TiN(100) (clean surface), bis(acetylacetonato)dioxomolybdenum adsorbed on a full inhibitor layer of butanethiol (bound by BuSH → C4H9S* + ½ H2; 5.6 per nm²), less one molecule per cell,, lateral cell area: 1.78 nm² by rev-vdW-DF2//r2SCAN+rVV10 (remark: not checked against measurements; its electronic state is in doubt; the reference layer relaxed to a lower form) => ΔE_ads for the molecularly adsorbed state (negative = stable) -0.56 eV
bare Ru(0001), tris(acetylacetonato)rhodium adsorbed, 1.57 nm² cell by r2SCAN+rVV10 (remark: crowded by its periodic images; the adsorbed molecule has a nearly broken bond) => closest Rh···Ru contact, Rh of the molecule to Ru of the surface 2.57 angstrom, closest O···Ru contact, O of the molecule to Ru of the surface 2.07 angstrom, closest C···Ru contact, C of the molecule to Ru of the surface 2.21 angstrom, max. Δd/d0 of the molecule's Rh-O bonds on adsorption 109 %, net charge of the adsorbed molecule by Bader charge analysis -1.23 e
amorphous MoO3 with 4.1 OH per nm² (a model of molybdenum's native oxide), reaction O-H* + Ru(tmm)(CO)3 → O-Ru(CO)3(tmm·H)* (Ru(tmm)(CO)3 = tricarbonyl(trimethylenemethane)ruthenium) at a full inhibitor layer of pyridine (bound by pyridine → C5H4N* + H*; 2.0 per nm²), 1.46 nm² cell by rev-vdW-DF2//r2SCAN+rVV10 (remark: not checked against measurements; a structure isn't fully relaxed; its electronic state is in doubt; one patch of a glass that a learned potential made) => reaction energy to the adsorbed products, relative to the separated reactants -0.73 eV
amorphous WO₃ with 4.1 OH/nm² (model of the native oxide on W), reaction MoCl5 → MoCl4* + Cl* at a full inhibitor layer of acetic acid (bound by AcOH + OH* → C2H3O2* + H2O; 3.4 per nm²), less one molecule per cell,, 1.46 nm² supercell, gas pressure 10 Pa by transition-state theory on rev-vdW-DF2//r2SCAN+rVV10 (remark: not checked against measurements; a higher saddle may lie on the way; an unconfirmed saddle; one patch of a glass that a learned potential made; the product can fall back, so it assumes a further step that takes 1 s; with estimated vibrations) => log10 of the net turnover frequency in s⁻¹ at 250 °C, neglecting competing reactions -3.6, log10 of the net turnover frequency in s⁻¹ at 400 °C, neglecting competing reactions -5.8, log10 of the net turnover frequency in s⁻¹ at 550 °C, neglecting competing reactions -7.2
bare tungsten(110), H2 adsorbed on a full inhibitor layer of methanethiol (bound by MeSH → CH3S* + ½ H2; 8.1 per nm²), lateral cell area: 1.48 nm² by rev-vdW-DF2//r2SCAN+rVV10 (remark: r2SCAN+rVV10 missed its lab check on layers' densities and losses) => ΔE_ads for the molecularly adsorbed state (negative = stable) -0.06 eV
OH-terminated amorphous HfO₂ (6.7 OH nm⁻²), reaction O-[C3H9Si]* + Y(MeCp)3 → O-Y(MeCp)2* + [C3H9Si]MeCp (Y(MeCp)3 = tris(methylcyclopentadienyl)yttrium) at a full inhibitor layer of (dimethylamino)trimethylsilane (bound by SiMe3(NMe2) + H* → SiC3H9* + C2H7N; 2.5 per nm²), less one molecule per cell,, 1.19 nm² supercell, gas pressure 10 Pa by transition-state theory on HSE06-D3(BJ)//r2SCAN+rVV10 (remark: not checked against measurements; a higher saddle may lie on the way; a spectator ligand has slipped on or left its metal; one patch of a glass that a learned potential made; with estimated vibrations) => log10 of the net turnover frequency in s⁻¹ at 150 °C, neglecting competing reactions -33.4, log10 of the net turnover frequency in s⁻¹ at 250 °C, neglecting competing reactions -27.6, log10 of the net turnover frequency in s⁻¹ at 350 °C, neglecting competing reactions -23.8
hydroxylated wurtzite ZnO(0001), with 5.6 bridging OH per nm², reaction Mo(CO)6 → Mo(CO)5* + CO, 1.08 nm² cell, gas at 10 Pa by transition-state theory on HSE06-D3(BJ)//r2SCAN+rVV10 (remark: r2SCAN+rVV10 missed its lab check on sticking probabilities; the polar slab has an unscreened field) => log10 of the net turnover frequency in s⁻¹ at 150 °C, neglecting competing reactions -4.7, log10 of the net turnover frequency in s⁻¹ at 250 °C, neglecting competing reactions -3.8, log10 of the net turnover frequency in s⁻¹ at 350 °C, neglecting competing reactions -3.2, log10 of the net turnover frequency in s⁻¹ at 450 °C, neglecting competing reactions -2.7
Mo(110) with a (2×1) overlayer of 0.5 ML O in threefold hollow sites, reaction [C4H9S]* + MoO2Cl2 → Cl* + [C4H9S]MoO2Cl at a full inhibitor layer of butanethiol (bound by BuSH → C4H9S* + ½ H2; 5.0 per nm²), less one molecule per cell,, lateral cell area: 1.82 nm² by rev-vdW-DF2//r2SCAN+rVV10 (remark: not checked against measurements; the reference layer relaxed to a lower form) => reaction energy to the adsorbed products, relative to the separated reactants -0.59 eV